Calculated properties

Q: What does r2SCAN with spin–orbit coupling give for orthorhombic Cs$_2$Ni$_3$Te$_4$ (Fmmm, orthorhombic)?
A: The spin-splitting energy ΔE (VB) is 0.00 meV, the spin-splitting parameter α of the valence band is 0.00 eV Å, the spin-orbit-induced spin splitting in the conduction band is 0.00 meV and the CB spin-splitting coefficient α is 0.00 eV Å.